## TlIn<sub>7</sub>P<sub>8</sub> (thallium indium phosphide) (space group No. 111), (110) face
the study of adsorption in HSE06+D4 (starting from r²SCAN+rVV10's structures) results
remark: on one of two sides that nearly tie
E<sub>ads</sub>(O) from HSE06+D4: 0.88 eV
difference in adsorption energies ΔE<sub>ads</sub>(O) − ΔE<sub>ads</sub>(S) from D4-corrected HSE06: 1.24 eV

## Ba<sub>2</sub>ZnTeF<sub>4</sub> (space group No. 6), element: F
r2SCAN meta-GGA results
mean initial-state estimate of the F 1s binding energy, less its reference crystal's: 3.60 eV